Calculations on interstitial hydrogen in amorphous indium gallium zinc oxide (In:Ga:Zn = 2:3:1) (mean over O sites bonded to 1 In + 1 Ga + 2 Zn) with r2SCAN (remark: a learned potential made the glass; not checked against measurements) yield a ΔE vs the average O site for the +1 charge state of 0.07 eV. With r2SCAN, we obtain for oxygen vacancy, low-density amorphous InGaZnO4, 4.75 g/cc (mean over O sites bonded to 3 In + 1 Ga) (remark: a learned potential made the glass; not checked against measurements) a ΔE vs the average O site for the +2 charge state of 0.02 eV. With r2SCAN, we obtain for an O vacancy in amorphous In-Ga-Zn oxide (In:Ga:Zn = 3:1:1) (mean over O sites bonded to 1 In + 1 Ga + 2 Zn) (remark: a learned potential made the glass; not checked against measurements) a ΔE vs the average O site for the +2 charge state of -0.09 eV.